PdNi₅, (100)-oriented film, about 8 Å thick ({110} on the underlying cubic axes), with Pt for the outermost Ni; DFT (PBE); WF 5.21 eV
trigonal MnTiAsSb (112̄0) surface (#156), 5.6 Å film; DFT (PBEsol); WF 4.22 eV
monoclinic SbNbSe₄ (#10), 2D form, 3 layers; DFT (LDA); WF 5.57 eV
orthorhombic ZrPtSi₂ (100) surface (#31), 8.1 Å film; DFT (LDA); WF 4.35 eV
Ti2CN (P4/mmm), (110) surface, 8.6 Å film; DFT (PBE); WF 3.50 eV
tetragonal LuNi₂Ge₂ (100) surface (#139), 6.0 Å film; DFT (r2SCAN); WF 4.43 eV
rhombohedral ordered Ta₀.₅Nb₀.₅Fe₂Al (112̄0) surface (#166), 8.4 Å film; DFT (PBE) (remark: doubtful); WF 4.53 eV
hexagonal NbMoB₄ (112̄0) surface (#191), 9.2 Å film; DFT (PBEsol); WF 5.12 eV
monoclinic Au₅Ag (100) surface (#12), 21.5 Å film; DFT (LDA); WF 5.49 eV
ε-FeSi-type nickel monosilicide (001) surface, 8.9 Å film; DFT (PBEsol); WF 4.79 eV [experiment: NiSi (Pnma): work function = 4.84 eV]
FeB-type TiSi (Pnma), (010) surface, 5.4 Å film; DFT (PBEsol); WF 4.15 eV
CrGeTe2, (10-10) film, about 11 Å thick (on the ordered crystal's own axes), with Se for the outermost Te; DFT (PBEsol) (remark: doubtful: the cell may not be fully relaxed); WF 4.61 eV
Mg₂Ag, (001)-oriented film, about 10 Å thick; DFT (r2SCAN); WF 3.42 eV
ordered YCI₀.₅Br₀.₅, 2D form; DFT (PBEsol); WF 4.49 eV
orthorhombic IrNiSi₂ (110) surface (#25), 6.7 Å film; DFT (PBEsol); WF 4.91 eV
orthorhombic ordered W₀.₅Mo₀.₅ (010) surface (#65), 4.4 Å film; DFT (LDA); WF 4.75 eV
beta1-NiZn (110) surface, 9.6 Å film; DFT (r2SCAN); WF 4.53 eV
PdNi2 (P-3m1), (11-20) surface, 6.5 Å film; DFT (PBEsol); WF 4.69 eV
rhombohedral LiMnS₂ (112̄0) surface (#166), 3.5 Å film; DFT (PBE) (remark: not the ground state); WF 4.83 eV
tetragonal FeCoPd (110) surface (#107), 9.7 Å film; DFT (PBEsol); WF 4.80 eV
indium, (001)-oriented film, about 11 Å thick, with Sn for the outermost In; DFT (LDA); WF 4.33 eV
hcp hafnium (112̄0) surface, 4.8 Å film; DFT (PBE); WF 3.37 eV [experiment: Hf (P63/mmc): work function = 3.53 eV (thermionic)]
orthorhombic CuSn₄ (110) surface (#68), 8.3 Å film; DFT (PBE); WF 4.02 eV
BaPd2SbBi (Pmm2), (010) surface, 12.2 Å film; DFT (PBE); WF 3.69 eV
Fe5Ni2 (C2/m), (100) surface, 4.1 Å film; DFT (PBE); WF 4.27 eV
Zr₃Al, (0001)-oriented film, about 10 Å thick, with Hf for the outermost Zr; optB88-vdW; WF 4.39 eV
orthorhombic Ti₂VCN₂ (010) surface (#71), 4.2 Å film; DFT (PBEsol); WF 3.08 eV
CuZn, (110)-oriented film, about 8 Å thick, with Ni for the outermost Cu; DFT (LDA); WF 4.90 eV
Sn2CGe (P63mc), (10-10) surface, 16.9 Å film; DFT (PBE); WF 4.70 eV
orthorhombic TiTaSi₄ (110) surface (#22), 8.3 Å film; DFT (r2SCAN); WF 4.19 eV
monoclinic FeNiCl₄ (#12), 2D form, 1 layer; rev-vdW-DF2; WF 5.86 eV
rhombohedral CdSnSb₂ (112̄0) surface (#160), 7.1 Å film; DFT (PBE); WF 4.74 eV